Computed values

## MeOH adsorbed on bare Si(100), with buckled dimers (p(2×2)), undissociated, 0.85 molecules/nm²
RPA@PBEsol//r2SCAN+rVV10 results
remark: the same calculation in CCSD(T)-corrected RPA+rSE missed its lab check
E_ad (negative values indicate attraction to the surface): -1.02 eV

## atomic H adsorbed on amorphous SiO2 with 2.1 OSiMe3 and 2.1 OH per nm², at an adsorbate coverage of 0.69 per square nanometre
r2SCAN+rVV10 results
remark: not checked against measurements; one small patch, and a learned potential made the glass; the surface is metastable, as it has a lower form; at best metastable, as a reacted form is lower in r2SCAN+rVV10
E_ad (negative values indicate attraction to the surface): -0.11 eV
adsorption energy with respect to 1/2 H2(g): 2.22 eV

## RuO2/Ru(10-15) adsorption system
r2SCAN+rVV10//rev-vdW-DF2 results
remark: the same calculation in rev-vdW-DF2 missed its lab check
adsorption energy, with more negative values meaning stronger binding: -7.08 eV
formation energy referenced to solid Ru and gas-phase H2O and H2: -0.58 eV

## CO on am-Al2O3 with a surface OH concentration of 7.2×10¹⁴ cm⁻², undissociated, 0.90 molecules/nm²
r2SCAN+rVV10 results
remark: not checked against measurements; one small patch, and a learned potential made the glass; the surface is metastable, as it has a lower form
E_ad (negative values indicate attraction to the surface): -0.40 eV

## SiH4-adsorbed hydroxylated m-HfO2 (001) surface, 7.6 bridging OH groups/nm², undissociated, 0.95 molecules/nm²
r2SCAN+rVV10 results
remark: not checked against measurements
E_ad (negative values indicate attraction to the surface): -0.34 eV